Computed values

Task: estimate the r²SCAN+rVV10 result for Nb2OF8 [P2/c].
Answer: formation energy per atom -3.3 eV atom⁻¹

Q: What does r2SCAN give for VMnRu2 intermetallic [Fm-3m, cubic]?
A: The average net Bader charge per V atom is 1.16 e, the average net Bader charge per Mn atom is 0.67 e and the average net Bader charge per Ru atom is -0.92 e.